Computed values

According to DFT (PBEsol), HfZrO4 in I-42m (remark: doubtful: it includes the strain energy of another functional's geometry) has an energy relative to the Pmmn ordering of -0.266 meV per atom. At the SevenNet-l3i5 (machine-learned potential) level, Zr₂CN in P4/mmm, No. 123 shows an energy relative to the Pmmn ordering of 11.77 meV per atom.